Task: estimate the r2SCAN's bands fitted to HSE06's (without spin-orbit coupling) result for HgZn3Se4 (space group Pmn21) (temperature: 600, bands: hse06, carriers: holes, doping: 19).
Answer: Eg (HSE06) of the input bands 1.71 eV